First-principles data

crystal & case & method & remark & adsorption energy for molecular (undissociated) adsorption, negative if favorable [eV] \\
\hline
Cu(111) (clean surface) & tetrakis(dimethylamido)molybdenum adsorbed, A = 0.88 nm² per cell & RPBE//r²SCAN+rVV10 & not checked against measurements; crowded by its periodic images & 1.89 \\
bare TiN(100) & acetic acid adsorbed, 1.16 nm² cell & RPBE//r²SCAN+rVV10 & not checked against measurements; its electronic state is in doubt & -0.36 \\
Ru(0001) (clean surface) & RuO4 adsorbed on a full inhibitor layer of pyridine (bound by pyridine → pyridine*; 2.5 per nm²), less one molecule per cell,, A = 1.57 nm² per cell & optB88-vdW//r²SCAN+rVV10 & not checked against measurements & -4.23 \\
W(110) (clean surface) & tetrakis(dimethylamido)zirconium adsorbed on a full inhibitor layer of aniline (bound by aniline → C6H6N* + ½ H2; 2.0 per nm²), less one molecule per cell,, A = 1.48 nm² per cell & optB88-vdW//r²SCAN+rVV10 & not checked against measurements & -2.35 \\
amorphous SiO2 with 4.1 OH/nm² & bis(cyclopentadienyl)dimethylhafnium adsorbed, A = 1.45 nm² per cell & HSE06-D3(BJ)//r²SCAN+rVV10 & not checked against measurements; one patch of a glass that a learned potential made; the slab has a lower form & -1.35 \\
amorphous Si3N4 surface with 4.3 NH2 nm⁻² and 4.3 NH nm⁻² & dicarbonyl(methylcyclopentadienyl)(nitrosyl)molybdenum adsorbed, A = 1.16 nm² per cell & r²SCAN+rVV10 & not checked against measurements; one patch of a glass that a learned potential made; the slab has a lower form & -0.87 \\
Si0.5Ge0.5(100)(2×1) at 1 ML H coverage (one H on each dimer atom) & SiH4 adsorbed, A = 1.22 nm² per cell & optB88-vdW//r²SCAN+rVV10 & not checked against measurements; one random arrangement of the alloy & -0.27 \\
bare Mo(110) & MoO2Cl2 adsorbed on a full inhibitor layer of pyrrole (bound by pyrrole → C4H4N* + ½ H2; 4.6 per nm²), less one molecule per cell,, 1.54 nm² cell & optB88-vdW//r²SCAN+rVV10 & not checked against measurements; the inhibitors move aside, over an unknown barrier & -4.00 \\